Simulation summary

[r²SCAN+rVV10] tetragonal (P42/nmc) Hf₀.₅Zr₀.₅O₂:Gd with Gd at a cation-site fraction of 18.8% and compensating V_O at an O-site fraction of 4.69%, stress-free, one quasi-random Hf13Zr13Gd6O61 cell (remark: the tetragonal cell is distorted, and is tetragonal only on average; nearer to cubic than to tetragonal): V per cation = 34.12 Å^3